{"formula": "As_Si near the interface of HfO2/SiO2 on Si0.75Ge0.25(001) strained to Si", "case": "3.1 Å into the Si0.75Ge0.25 from interface 1, the upper (001) face of Si0.75Ge0.25 against SiO2", "xc": "HSE", "remark": "one site in one model; shallow levels aren't counted", "stable charge state across the Si0.75Ge0.25 band gap [e]": 1}
{"formula": "interstitial O at the interface between SiO2 and Si0.75Ge0.25(001) strained to the Si lattice", "case": "1.0 Å into the Si0.75Ge0.25 from interface 2, bonded to 2 Si at charge 0", "xc": "HSE", "remark": "one site in one model; shallow levels aren't counted", "stable charge state across the Si0.75Ge0.25 band gap [e]": 0.00}